r²SCAN gives Sn in hcp Ru at the symmetric tilt grain boundary with boundary plane (20-21) and rotation axis [1-210] (Ru substitutional site, 2.2 Å off the boundary plane, 1 solute/0.72 nm²) (remark: this method missed its lab check) an E_seg relative to a substitutional site in bulk Ru (negative if bound) of -0.20 eV.